First-principles data

amorphous InGaZnO$_4$, In atom (bonded to 5 O; 3.68 Å from the defect) at interstitial H (charge +1; as a hydroxyl; nearest metals Zn at 2.5 Å, Zn at 2.5 Å, In at 2.6 Å, In at 2.8 Å and In at 3.1 Å) by DFT (r2SCAN) (remark: such values missed their lab check, which had only other elements; a learned potential made the glass; includes a lasting rearrangement of the glass; the sign means little, as η is near 1) → quadrupole coupling C_Q of ¹¹⁵In 220 MHz, field-gradient asymmetry η 0.91